{"compound": "RhIr3", "space_group": "Fmmm", "method": "r²SCAN", "atomic volume [Å³/atom]": 14.1}
{"compound": "CdCs2K2P2", "space_group": "R-3m, #166", "method": "HSE06", "calculated Eg [eV]": 1.32}